| Formula | System | Functional | Remark | Result |
|---|---|---|---|---|
| appearance of H⁺ from gaseous NHBr under electron impact (co-products: NBr + 2 e⁻) | - | r2SCAN-D4//ωB97X-D3(BJ) | not checked against measurements | thermochemical threshold at 0 K 16.91 eV |
| Si_Ni substitutional defect at the (101) twin boundary in MnP-type NiSi | antisite atoms at a planar density of 1 per 1.01 nm² | DFT-r2SCAN | not checked against measurements; the fracture surfaces are metastable | embrittling potency per antisite atom in the Rice-Wang model, in the sign convention negative = embrittler and positive = cohesion enhancer, antisite atom not moved from its as-cleaved site -0.80 eV; change in the work of separation per area (antisite atom left where the cleavage finds it) -0.13 J/m²; free-surface segregation energy from a substitutional site in bulk NiSi (negative if bound) (antisite atom left where the cleavage finds it) -2.66 eV |